Simulation summary

[DFT-r2SCAN] ordered CaSnSe0.5S1.5 [I4/mmm]: arithmetic mean of the Voigt and Reuss shear moduli = 33.02 GPa, E_VRH = 83.33 GPa, E_mix (ref. CaSnS2 and CaSnSe2, both P4/mmm) = 4.245 meV atom⁻¹, Poisson's ratio (Hill) = 0.262, polycrystalline P-wave velocity = 4.970 km/s, transverse wave speed c_T in a polycrystalline solid = 2.824 km/s
[TM] Y8O5N [C222]: electronic DOS in a window of about ±0.4 eV centered on the Fermi energy = 0.569 states/eV per atom
[r2SCAN+rVV10] Ti2C [Fd-3m]: electronic DOS in a window of about ±0.4 eV centered on the Fermi energy = 0.496 states/eV per atom
[HISS] V5Ru2Fe(1 0 0) surface [I4/mmm], 4.1-Å-thick slab: WF = 4.53 eV
[PET-OMat-S (machine-learned potential)] TiCoAgAl(1 1 0) surface [P4mm], 16.1-Å-thick slab: γ_surf = 1.40 J m⁻²
[HISS] BaPtZn3 [Cmc21], (010) surface, 12.0 Å film: WF = 2.86 eV
[DFT-r2SCAN] Ca2SeTe [P4/mmm], As substituting for Se, 10% As: total magnetic moment per cell = 1 μ_B
[vdW-DF-C09] Ta3WC3(11-20) surface [R3m], 6.1-Å-thick slab: WF = 3.89 eV